Simulation summary

formula & system & theory & remark & result \\
\hline
Ru(0001) with 1.0 Cl per nm² on its terrace & etch step *RuO2 + *Cl → RuO2Cl(g) (the Ru is an adatom, and takes Cl from the terrace), 1.01 nm² cell & r2SCAN+rVV10 & not checked against measurements & reaction energy (to the adsorbed product in its lowest form found) 0.63 eV \\
*SiCl2 → *SiCl + *Cl over Mo(111) & - & optB88-vdW//rev-vdW-DF2 & not checked against measurements & reaction energy (each species adsorbed separately) -1.12 eV \\